Formula & Symmetry & Theory & Result \\
\hline
Eu$_{4}$Ge$_{4}$O$_{11}$ & No. 35 & r²SCAN & electrons per atom (filled shells, Eu 5d) 0.9; band centre from the Fermi level (filled shells, Eu 5d) -5.17 eV; electrons per atom (filled shells, Eu 4f) 6.7; band centre from the Fermi level (filled shells, Eu 4f) -0.45 eV; electrons per atom (filled shells, Ge 4s) 0.9; band centre from the Fermi level (filled shells, Ge 4s) -8.04 eV \\
C$_{26}$H$_{14}$Cl$_{2}$N$_{2}$O$_{4}$ & No. 2 & r2SCAN+rVV10 & electrons per atom (filled shells, N 2p) 3.0; band centre from the valence band top (filled shells, N 2p) -7.11 eV; electrons per atom (filled shells, Cl 3p) 5.1; band centre from the valence band top (filled shells, Cl 3p) -3.73 eV \\